Compound & Case & Theory & Cu-O distance (bond that the reaction breaks) [Å] & Cu-O Mayer bond order (bond that the reaction breaks) & H-O distance (bond that the reaction breaks) [Å] & H-O Mayer bond order (bond that the reaction breaks) & Cu-O distance (bond that the reaction forms) [Å] & Cu-O Mayer bond order (bond that the reaction forms) \\
\hline
reactant complex of the gas-phase protolysis Cu(hfac)(cod) + CH3OH → Cu(CH3O)(cod) + Hhfac & singlet; Hhfac: hexafluoroacetylacetone (enol), cod: 1,5-cyclooctadiene, hfac: hexafluoroacetylacetonate & ωB97X-D3(BJ) & 2.01 & 0.73 & 0.97 & 0.95 & 3.66 & 0.02 \\